Calculated properties

Within DFT-PBEsol, Hg3MgTe4 [P-4m2] is found to have a theoretical density of 6.875 g/cm³, a mean nearest-neighbor separation of 2.809 angstrom, an a of 4.608 angstrom, a unit cell dimension c of 12.93 angstrom and a mean bond length between the Hg site and its 4 nearest neighbours of 2.823 angstrom.
CuC2N3 [Cmcm] (+2% uniaxial strain along [001]) was studied in MACE-MPA-0+D3(BJ) (machine-learned potential) (remark: doubtful: it relaxed to a cell whose proportions differ from the given one's by over 8%), where its atomic volume equals 12.8 Å³ per atom.
Within PBE0-1/3, CaCdC2O6 [R-3] is found to have a calculated direct gap Eg,dir of 7.989 eV and a median energy of optical excitations of 14.98 eV.
Re3Ir [Pm-3m] was studied in DFT-HSE06, where its density of electronic states g(E) within roughly 0.2 eV on either side of the Fermi level equals 0.549 states/eV per atom and its average band velocity magnitude at EF equals 7.223 10⁵ m/s.
Experiment gives Ar (solid, Fm-3m) at ambient pressure an electron mass of 0.45 m_e (from Wannier series of methyl iodide impurity, impurity absorption spectra). Within SCAN, fcc Ar [Fm-3m] (at 3 GPa) is found to have an effective mass of electrons of 0.50 m0.
TiV3Mn4 [C2/m] was studied in DFT-r2SCAN (remark: doubtful: it includes the strain energy of another functional's geometry), where its relative energy E_rel (reference: Pmmm ordering) equals 0.739 meV per atom.
Mo2Zr3HfSi4 [Amm2] (+2% biaxial strain in the (001) plane, other dimensions held) was studied in HSE12, where its density of electronic states g(E) within roughly 0.2 eV on either side of the Fermi level equals 0.255 states/eV per atom, its E(ε) − E(0) equals 17.28 meV per atom and its average in-plane stress (σxx + σyy)/2 (tensile > 0) equals 7.821 GPa.
Within PBEsol+SOC, Ga5CoU [P4/mmm] (+2% uniaxial strain along [001]) is found to have a density of electronic states g(E) within roughly 0.2 eV on either side of the Fermi level of 0.878 states/eV per atom, an E(ε) − E(0) of 3.663 meV per atom and an applied uniaxial stress (σ > 0 for tension) of 3.376 GPa.